We ran r²SCAN+rVV10 on cubic AgCs2SbBr6 and found that its Vzz(Cs) is 0.00 ×10²¹ V/m², its Vzz(Ag) is 0.00 ×10²¹ V/m², its Vzz(Sb) is 0.00 ×10²¹ V/m², its Vzz(Br) is 30.3 ×10²¹ V/m², its Br-site field-gradient asymmetry parameter is 0.00 and its magnitude of CQ(Br) is 226 MHz.
We ran r²SCAN+U on orthorhombic CrNiO4 (Cmcm, #63) and found that its mean combined spin moment of each Ni atom and the polarization it induces is 2 Bohr magnetons.
We ran r2SCAN on Zr6CoBi2 (P-62m) and found that its volume-normalized absorption cross section of a small nanosphere in water (400–700 nm) is 14 μm²/μm³ and its volume-normalized absorption cross section of a small nanosphere in water (700–1350 nm) is 4.7 μm²/μm³.
When triclinic V10Mg9O24 (P-1, #2) is calculated with r²SCAN+U, the E_f is -2.68 eV atom⁻¹.
We ran r2SCAN on tetragonal RhRuBaP2 (I-4m2, #119) and found that its E_f is -1.13 eV atom⁻¹.
When hexagonal IrZr6Sb2 (P-62m, #189) is calculated with r2SCAN (remark: metallic, and in good metals electrons carry most of the heat), the Pugh's ratio B/G is 1.86, the vl is 5.11 km/s, the speed of sound (transverse waves) is 2.86 km/s, the average elastic wave velocity vm is 3.18 km/s, the Debye temperature (ΘD) is 339 K and the minimum lattice thermal conductivity κ_min is 0.77 W m⁻¹ K⁻¹.
In experiments on PbO2 (β, P42/mnm), the optical gap is 1.7 eV. We ran r²SCAN+rVV10 on monoclinic PbO2 (P21/m, #11) and found that its calculated electronic band gap is 1.29 eV.
When titanite-type CaSi2O5 (C2/c) is calculated with r²SCAN shifted to the HSE06 gap, the principal refractive index at 589 nm (22° from a) is 1.72, the index of refraction at 589 nm for light polarized 46° from the c-axis is 1.73 and the refractive index n along [010] at λ = 589 nm is 1.76.